Simulation summary

Task: estimate the phonons alone in r²SCAN, at 300 K result for hexagonal Zn5Ca in P6/mmm.
Answer: electronic mean free path ℓ at T = 300 K calculated with r²SCAN 10.9 nm